Computed values

ZrTiTe₃ (P1̄), substitutional Se impurity at the Te site (Se(Te)) (4-fold site), 1/18 substitution; PET-OMat-S (machine-learned potential); substitution energy E_sub: -0.66 eV
BaSr₂Pd (Cmcm), substitutional Na impurity at the Sr site (Na(Sr)), 1/12 substitution; r2SCAN+SOC (remark: doubtful: it includes the strain energy of another functional's geometry); substitution energy E_sub: 0.29 eV
FeAl (Pm-3m), V substituting for Al, 1 in 16; r2SCAN (remark: doubtful); average DOS within approximately ±0.4 eV of the Fermi level: 0.551 states/eV per atom; spin polarization ratio near the Fermi energy: -40.64 %; net spin magnetic moment per cell: 10.69 μ_B; largest local magnetic moment (spin contribution): 1.957 μ_B
Mg₄Zn₃ (R3̄); PBEsol; average DOS within approximately ±0.4 eV of the Fermi level: 0.314 states/eV per atom
Sc₄NS (C2/m), substitutional Br impurity at the S site (Br(S)), 1/6 substitution; LDA (remark: doubtful: it includes the strain energy of another functional's geometry); substitution energy E_sub: 2.35 eV
Li₄SrBi₂ (R3̄m), (101̄0)-oriented surface, t_film = 6.9 Å; PBEsol; E_vac − E_VBM: 3.18 eV
YRh2B2C, (100) film, about 8 Å thick; SG4; average DOS within approximately ±0.2 eV of the Fermi level: 0.355 states/eV per atom
FeNi₅ (Cmmm), (010)-oriented surface, t_film = 5.2 Å; LDA; total magnetic moment per atom: 1.03 Bohr magnetons per atom
SrHOI (P63mc); HSE06; calculated energy band gap: 4.58 eV
TaCo3 (P63/mmc); r2SCAN; average DOS within approximately ±0.4 eV of the Fermi level: 0.863 states/eV per atom
PrCu₂Ge₂ (I4/mmm), neutral Pr vacancy (V(Pr)), 25 atoms per supercell; PBEsol; average outward displacement of the defect's nearest neighbors: -0.004 Å; largest host-atom relaxation distance: 0.033 Å
NaLiV₂S₄ (P3̄m1); r2SCAN; volume per atom: 15.4 Å^3/atom
AgCuNiSn (Ama2), (010)-oriented surface, t_film = 4.5 Å; PBEsol; surface energy γ: 0.98 J m⁻²
K₂HgSnSe₄ (I4̄2m), (100)-oriented surface, t_film = 12.0 Å; HSE06; E_vac − E_VBM: 6.18 eV
Nb₄Mo (I4/m), (110)-oriented surface, t_film = 5.1 Å; HSE06; calculated energy band gap: 0.00 eV
KAgInCl₆ (C2), (100)-oriented surface, t_film = 13.8 Å; PBEsol; average DOS within approximately ±0.2 eV of the Fermi level: 0.566 states/eV per atom
Cs₄RhO₄ (C2/m); HSE06; onset energy of strong light absorption (abs. coeff. 10/μm): 2.714 eV; reflectivity at 589 nm: 13.05 %; RI at 589 nm: 2.131; extinction coefficient at 589 nm: 0.000; RI at 193 nm: 2.075; extinction coefficient at 193 nm: 0.536
Y₂ZrAs₃ (I4/mmm), (110)-oriented surface, t_film = 11.2 Å; PBEsol; calculated energy band gap: 0.00 eV
Co4NiCu (P3m1), (11-20) surface, 7.4 Å film; SOGGA; average DOS within approximately ±0.2 eV of the Fermi level: 1.131 states/eV per atom; spin polarization ratio near the Fermi energy: -74.79 %; largest local magnetic moment (spin contribution): 1.900 μ_B
AgPd5Al9 (R3); PET-MAD-S 1.6 (machine-learned potential); transverse elastic wave velocity in the polycrystal: 3.369 km s⁻¹; Θ_D (elastic): 441.1 K
CaHgO₂ (P6₃/mmc); LDA (remark: doubtful: it includes the strain energy of another functional's geometry); enthalpy of formation: -1.96 eV atom⁻¹
CsMgP (P4/nmm); LDA; hole effective mass (harmonic mean over directions): 0.848 m_0
Pd₂AuCuSn₄, (101̄0) slab, roughly 11 Å in thickness, outermost Sn sites occupied by Pb; HISS+SOC; WF: 4.10 eV
Nb₂WMo (P4/mmm), (110)-oriented surface, t_film = 9.0 Å; LDA (remark: doubtful: it includes the strain energy of another functional's geometry); surface energy γ: 3.01 J m⁻²